{"compound": "near-interface V_O plus N for Al2O3 on Ga-terminated GaAs(001)", "system": "0.1 Å into the amorphous Al2O3 from interface 1, the upper cation-terminated (001) face of GaAs against Al2O3", "method": "DFT-HSE06", "remark": "one site in one model; shallow levels aren't counted", "stable defect charge at EF − EV = 0, with EV that of GaAs [e]": 0.00, "stable charge state at the CBM of GaAs [e]": -1}